When CuPt-ordered GaAlAs2 (space group R3m) is calculated with CHGNet 0.3.0 (machine-learned potential), the lowest optical-branch frequency at the BZ center (negative for an imaginary mode) is 31.64 cm^-1.
When Ba2Ge2O5S (space group No. 25) is calculated with MACE-MPA-0 (machine-learned potential), the lowest optical-branch frequency at the BZ center (negative for an imaginary mode) is -232.7 cm^-1.
When SnSi2Ge3 (space group No. 119) is calculated with DFT-PBEsol, the lowest optical-branch frequency at the BZ center (negative for an imaginary mode) is 60.04 cm^-1.
We ran SevenNet-0 (machine-learned potential) on MnTi2S2Se2 (space group No. 12) and found that its lowest optical-branch frequency at the BZ center (negative for an imaginary mode) is 76.25 cm^-1.
We ran PET-OMAD-S (machine-learned potential) on hcp copper and found that its lowest optical-branch frequency at the BZ center (negative for an imaginary mode) is 105.2 cm^-1.
When SrPbHf2O6 (strontium lead hafnium oxide) (space group No. 123) is calculated with SevenNet-0 (machine-learned potential), the lowest optical-branch frequency at the BZ center (negative for an imaginary mode) is -96.47 cm^-1.
We ran GFN1-xTB (tight binding) on Ga2Al4NP5 (space group No. 156) and found that its lowest optical-branch frequency at the BZ center (negative for an imaginary mode) is 47.91 cm^-1.
We ran DFT (r2SCAN) on caesium hexafluorosilicate (space group No. 225) (same cell size and shape as Rb2SiF6) and found that its lowest optical-branch frequency at the BZ center (negative for an imaginary mode) is 92.93 cm^-1, its direction-averaged optical dielectric constant is 2.147, its long-wavelength refractive index n∞ averaged over polarisation directions is 1.465 and its refractive index difference ne − no is 0.000. Experimentally, unstrained Cs2SiF6 (cubic, Fm-3m) has a refractive index of 1.391 (at 589 nm).